First-principles data

- Ge(100)-(2×1), with one H on each dimer atom, C atom (in C2H6In; bonded to 3 H and In; one of 2 alike) of reacted InMe3 (split into C2H6In (on Ge) and CH3 (on Ge)), coverage 0.78 per nm²: PBEsol ΔSCF on r²SCAN+rVV10 geometries (remark: not checked against measurements; other products may be lower) C 1s BE shift relative to C coordinated to 3 H and one In in trimethylindium (TMI) vapor -0.98 eV
- amorphous indium gallium oxide with an atomic In:Ga ratio of 3:1, O atom (neighbours Ga at 1.86 Å (which has 4 O), In at 2.05 Å (4 O), In at 2.37 Å (6 O); 2.42 Å from the defect) at an O vacancy (charge 0; the missing O was bonded to 2 In and 1 Ga; nearest metals In at 1.6 Å, Ga at 1.6 Å, In at 2.3 Å, In at 3.2 Å and Ga at 3.5 Å): LAK on r²SCAN geometries (remark: such values missed their lab check; a learned potential made the glass) ¹⁷O quadrupole coupling constant (C_Q) 4.91 MHz, quadrupolar asymmetry 0.32